Computed values

strontium sulfoaluminate [I-43m] | r2SCAN | electron band mass 0.51 m_0
CuRh2Ni [I-4m2] | r2SCAN | EFG Vzz (Ni) -0.35 ×10²¹ V/m² | asymmetry parameter of the electric field gradient at Ni 0.15 | modulus of the nickel nuclear quadrupole coupling e²Qq/h 1.37 MHz | Ni NQR frequency ν_NQR (highest line) 0.686 MHz | EFG Vzz (Cu) 1.49 ×10²¹ V/m² | asymmetry parameter of the electric field gradient at Cu 0.04